DFT results

We ran r2SCAN on a pair made of a substitutional Be impurity at the Ga site and a substitutional B impurity at the Ga site in GaN (charge 0, Cs symmetry, local vibrational mode: the 7th highest of 11, in a phonon gap) (remark: its lab check passed, but had no case like this) and found that its harmonic vibrational wavenumber is 452 cm^-1 and its harmonic local-mode frequency with boron-10 substituted for the defect's boron-11 atom is 456 cm^-1.
When the band of the Hf-N stretch of N bonded to two C and Hf (mixed with the torsion of CH3 bonded to C; one mode per cell) at the reacting site after the step O-H* + Hf(NEt2)4 → O-Hf(NEt2)3* + HNEt2 on α-cristobalite SiO2(101) with 4.9 single silanols per nm² (1.6 nm² cell) is calculated with rev-vdW-DF2 (remark: the product may have lower forms), the average length of the stretching bonds is 2.136 angstrom.
When interstitial O near the interface of SiO2 on the polar faces of 4H-SiC (model 3) (0.7 Å into the amorphous SiO2 from interface 1, the Si face, (0001), of 4H-SiC against SiO2, bonded to 1 C + 1 Si at charge +2, bonded to 2 Si at charge -2) is calculated with HSE06 (remark: one site in one model; a charge may be bound only by the small cell; this method missed its lab check), the a_iso (29Si, atom with the most spin, q = -1) is -222.2 MHz.
When AlSb (F-43m) with Zn on 6.25% of the Al sites (1.1×10²¹ cm⁻³) (periodic array of neutral dopants, at the undoped r2SCAN+rVV10 lattice, no spin-orbit coupling) is calculated with LAK on r2SCAN geometries (remark: not checked against measurements), the rms hole–impurity matrix element times supercell volume at momentum transfer 0.72 Å⁻¹, 0.22 eV from the band edge is 92 eV Å³.
When a foreign Pt atom on the (110) crystal face of Mo (Im-3m) ((5 4 -1) vicinal slab, no reconstruction, steps ∥ [1-11], terraces 11.5 Å across, 1 Pt/8.1 Å of step, Pt-for-Mo substitution in the surface layer at the step foot) is calculated with PBEsol, the vertical position with respect to the bulk-terminated step edge (positive upward) is -1.94 angstrom, the lateral offset from the unrelaxed step edge toward the lower terrace is 1.54 angstrom and the closest Pt-Mo contact is 2.64 angstrom.
We ran HSE06 on r2SCAN geometries on an O atom (bonded to 3 Ga; 3.06 Å from the defect) at an O vacancy (charge 0; the missing O was bonded to 2 Ga and 1 Zn; nearest metals Ga at 1.5 Å, Ga at 1.7 Å, Zn at 2.6 Å, Zn at 3.2 Å and Ga at 3.6 Å) in amorphous GaZnO_x (Ga/Zn = 2/1) (remark: such values missed their lab check; a learned potential made the glass) and found that its ¹⁷O quadrupolar coupling constant C_Q is 6.17 MHz.
When polar orthorhombic (space group No. 29) Hf0.5Zr0.5O2 co-substituted with Gd (6.25% of cation sites) and Ge (3.12% of cation sites) plus compensating O-site vacancies (1.56% of O sites) (0 GPa, Zr15Hf14Gd2GeO63 quasirandom supercell, single configuration) is calculated with r2SCAN (remark: not checked against measurements), the direction-averaged optical permittivity is 4.79.
We ran r2SCAN molecular dynamics on the recoil ejection of HfF from the surface of a-HfO2 with each replaced O exchanged for 2 F, 7.5 per nm², starting from the bare surface (15.19 eV recoil of HfF as a whole along the outward surface normal, 1 Hf-O and 5 Hf-F bonds to the surface, Hf 2.21 Å below the highest atom, 1.19 nm² cell, 0 K, single trajectory, departing fragment = kicked atoms plus any ligands still attached, minus any atoms that broke away) (remark: may be off, as the trajectory didn't conserve energy well; a learned potential made the glass) and found that its magnetic moment within the departing fragment's atomic spheres at 142.19 fs is 0.00 μ_B, its magnetic moment within the departing fragment's atomic spheres at 166.19 fs is 0.00 μ_B, its magnetic moment within the departing fragment's atomic spheres at 190.19 fs is 0.00 μ_B, its magnetic moment within the departing fragment's atomic spheres at 214.19 fs is 0.00 μ_B and its magnetic moment within the departing fragment's atomic spheres at 241.14 fs is 0.00 μ_B.
We ran rev-vdW-DF2 on solid Dy(C5Me5)2(C5HMe4) (C5HMe4 has SMILES Cc1c(C)c(C)[cH-]c1C) (molecular crystal, space group P-1, 4 formula units per primitive cell) (remark: this method missed its lab check on differences between like compounds; this functional's sublimation energies depend on the pseudopotentials) and found that its static sublimation energy without vibrational contributions is 158.8 kJ mol⁻¹, its sublimation enthalpy at 298 K from the static energy with a −2RT correction is 153.8 kJ mol⁻¹, its static sublimation energy without molecular relaxation is 167.6 kJ mol⁻¹ and its ΔE_intra (crystal conformation → relaxed gas-phase conformation) is -8.8 kJ mol⁻¹.
We ran r2SCAN on Al diffusion along the Σ7 (21-30)[0001] symmetric tilt grain boundary in hcp Ru (remark: this method missed its lab check) and found that its Q along [0001] (formation + migration) is 2.48 eV and its Q along [4-510] (formation + migration) is 3.41 eV.
We ran PBE0-D3(BJ)/SMD//B3LYP-D4 on Si–Si bond rupture on H₂O attack in aqueous medium (silicon represented by the cluster SiH(SiH3)2–SiH3) (direct path (no adduct), 1 extra explicit water, pure water) (remark: this method missed its lab check; a structure keeps a stray imaginary mode) and found that its Gibbs energy of the transition state relative to the separated reactants (Si-O forming, Si-Si breaking and H transfer, 25 °C) is 160.5 kJ mol⁻¹.
When TaBr5* → TaBr4* + Br* on Cl-precovered, Si-terminated TaSi2(10-12) (7.9 Cl/nm²) (1.53 nm² of surface per periodic cell) is calculated with harmonic transition-state theory on RPBE//rev-vdW-DF2 (remark: the surface itself rearranges; counts from the reactant's rearranged layer; the top may be too high, as its layer is in a higher form than the reactant's; may include a further rebuilding of the surface; may be too fast, as any rise to the separated fragments isn't counted), the log₁₀ of the reaction probability per gas-surface collision at 300 °C, without blocking by the layer is -20.2.
We ran optB88-vdW//rev-vdW-DF2 on the COOH adsorbate on Ir(111) precovered with ethylcyclopentadienyl at an areal density of 1.2 nm⁻² (1.61 nm² of surface per periodic cell) (remark: the same calculation in rev-vdW-DF2 missed its lab check on clean surfaces; the clean surface's cell may differ in width) and found that its adsorption energy difference from the bare surface (positive if weaker) is -0.12 eV.
When W substituting for Si at the (211) twin boundary in C11b MoSi2 (one impurity atom per 0.85 nm²) is calculated with r2SCAN (remark: not checked against measurements), the change in ideal work of separation per segregant atom, Rice-Wang thermodynamic model, segregant remaining at its as-fractured site (negative if embrittling) is 0.90 eV, the ΔW_sep per unit area, no solute redistribution after cleavage is 0.17 J m⁻² and the as-cleaved fracture-surface segregation energy relative to substitutional solute in bulk MoSi2 (negative = attractive) is -2.02 eV.
We ran PBEsol on AlAs (F-43m) (in compression along [110], other stresses relaxed) and found that its compressive true stress σ_true at 12% compressive strain is 16.6 GPa.
We ran optB86b-vdW on r2SCAN geometries on Rh solute in TiSi (Pnma) (rich limits from the elemental reference phases or the onset of spontaneous vacancy formation, neglecting secondary compound phases) (remark: not checked against measurements) and found that its equilibrium activation energy for diffusion by the interstitial mechanism, relative to its most stable site (Ti-rich limit) is 4.53 eV and its equilibrium activation energy for diffusion by the interstitial mechanism, relative to its most stable site (Si-rich limit) is 4.14 eV.
We ran r2SCAN on Bi on Zr's site in ZrSi2 (Cmcm) (remark: not checked against measurements) and found that its dissolution energy of Bi with elemental bulk Bi and Zr as reference states is 5.89 eV.
When a substitutional Bi impurity at the Al site in sapphire (Al2O3) (charge -1, spin 1/2, about C3 symmetry, nucleus: Al with 6 O at 1.85 to 2.00 Å, 4.65 Å from the atom with the most spin, mean of 3 alike) is calculated with HSE06 (remark: the isotropic part lacks core polarization), the ²⁷Al principal hyperfine constant A_ii (smallest in magnitude) is 7.03 MHz, the ²⁷Al principal hyperfine constant A_ii (middle in magnitude) is 7.20 MHz and the principal ²⁷Al hyperfine coupling of largest magnitude is 8.97 MHz.
We ran HISS on an O vacancy holding one H in amorphous In-Si oxide (In:Si = 14:1) (per-site values, averaged) (remark: a learned potential made the glass; not checked against measurements; some of its traps are shallow in r2SCAN, and may ionise in a larger cell; leaves out sites that trap nothing; at some sites another trap is over 1 eV lower) and found that its (1+/1-) CTL below the CBM is -0.79 eV and its CTL (+1/-1) depth from the CBM, including any downhill hop at each charge is -0.95 eV.
When N at the Σ5 (210)[001] symmetric tilt grain boundary in fcc Au (most stable site, one solute atom per 0.76 nm²) is calculated with r2SCAN, the distance between the nitrogen solute and its closest gold neighbor is 2.07 angstrom, the atoms-in-molecules (AIM) charge of the N solute atom is -0.77 e and the atomic volume of the N solute (Voronoi) is 13.7 Å3.
When Ru substituting for Ti at the (113) twin boundary in C54 TiSi2 (substituting for Ti 1.2 Å from the boundary plane, one solute atom per 0.72 nm², with a the shortest axis and c the longest) is calculated with r2SCAN (remark: not checked against measurements), the segregation energy E_seg (zero: solute substituting in bulk TiSi2, negative: bound) is -1.14 eV.
When an O atom (bonded to 3 In and 1 Ga; 3.05 Å from the defect) at an O vacancy with one H 2.7 Å away (charge -1; as H on metal; the missing O was bonded to 1 In and 3 Zn; the metals nearest to the vacant site are In at 1.4 Å, Zn at 2.2 Å, Zn at 2.4 Å, Zn at 3.0 Å and In at 3.2 Å) in InGaZnO4 in the amorphous state is calculated with r2SCAN (remark: such values missed their lab check; a learned potential made the glass; metals trap two of the electrons, and in HSE06 such forms are almost never as stable as charge +1; includes a lasting rearrangement of the glass), the ¹⁷O quadrupolar coupling constant C_Q is -2.66 MHz and the η (EFG) is 0.08.
We ran rev-vdW-DF2 on the sublimation 1/2 Pb2(hmds)2(OiPr)2(s) → PbC9H25NOSi2(g) (molecular crystal, space group P-1, Z = 1 in the primitive cell) (remark: this method missed its lab check on differences between like compounds) and found that its change in zero-point vibrational energy (ZPVE) upon sublimation is -2.4 kJ mol⁻¹.
When the reaction Sn(OCH3)* + F* + CH3OH(g) → Sn(OCH3)2* + HF(g) at a top Sn atom (originally bonded to 6 F) on SnF4(001) slab (simulation cell with a 1.65 nm² cross-section parallel to the surface) is calculated with rev-vdW-DF2//r2SCAN+rVV10 (remark: not checked against measurements), the reaction energy ΔE for taking up the ligand is 0.05 eV.